According to HSE06 hybrid DFT, the Cd$_{\mathrm{Ga}}$ defect in CaMg$_{5}$Ga$_{2}$ in Immm (on 1 of 6 sublattice sites) has a substitution energy of 0.3 eV.